Simulation summary

AgInSn (F4̄3m) / PET-OMAD-S (machine-learned potential) / softest optical mode frequency at q = 0 (negative if unstable): 69.89 cm⁻¹
wurtzite BeTe (P6₃mc), biaxial ε_∥ = -2.25%, (0001) plane / DFT-PBEsol / softest optical mode frequency at q = 0 (negative if unstable): 65.38 cm⁻¹ / ε_∞ (isotropic average): 7.601; vs observed: unstrained BeTe (zinc blende, F-43m): electronic permittivity 7 (298 K, infrared reflection)
Cd₃Be₃S₅Se (Cm) / PET-OMat-S (machine-learned potential) / softest optical mode frequency at q = 0 (negative if unstable): 39.74 cm⁻¹
SnO₂ (P3₁21) / DFT (r2SCAN) / softest optical mode frequency at q = 0 (negative if unstable): 102.2 cm⁻¹
ordered Cd₀.₅Zn₀.₅Se₀.₅Te₀.₅ (R3m), biaxial ε_∥ = +0.8%, (0001) plane / Stillinger-Weber (force field) / softest optical mode frequency at q = 0 (negative if unstable): 68.87 cm⁻¹
SnSiO4 (C2221) / MACE-MPA-0 (machine-learned potential) / softest optical mode frequency at q = 0 (negative if unstable): 52.50 cm⁻¹
NbWSi₄ (Cmmm) / MACE-MPA-0 (machine-learned potential) / softest optical mode frequency at q = 0 (negative if unstable): 149.1 cm⁻¹
LiNbO3-type MgSiO₃, -2.4% uniaxial strain parallel to [11̄00] / DFT (r2SCAN) / softest optical mode frequency at q = 0 (negative if unstable): 289.0 cm⁻¹